Computed values

DFT (r2SCAN) run on SrMgBe4As4 in P-3m1 finished: E_form = -0.57 eV per atom
DFT (r2SCAN) run on PdGe2 in Cmce finished: E_form = -0.15 eV per atom
DFT (r2SCAN) run on RhPtP in F-43m finished: E_form = -0.59 eV per atom
DFT (r2SCAN) run on Bi4RuNb11O36 in P-1 finished: E_form = -2.47 eV per atom
revTPSS run on Pd5Tl3 in Pmma finished: E_form = -0.22 eV per atom
r2SCAN+U run on KMoO(PO4)Cl in P4/nmm finished: E_form = -2.25 eV per atom
r2SCAN+rVV10 run on AcO in P3m1 finished: E_form = -3.00 eV per atom
r2SCAN+rVV10 run on Cs2RbPd3In5 in P-3m1 finished: E_form = -0.36 eV per atom
DFT (r2SCAN) run on Gd3Ni2B2N3 in I4/mmm finished: E_form = -1.27 eV per atom
r2SCAN+rVV10 run on InGaTeSe in P-6m2 finished: E_form = -0.53 eV per atom
DFT (r2SCAN) run on garnet-type Ca3Zn3Te2O12 finished: E_form = -2.10 eV per atom
HSE06+D3 run on CuC12As4N12F31 in P1 finished: E_form = -1.24 eV per atom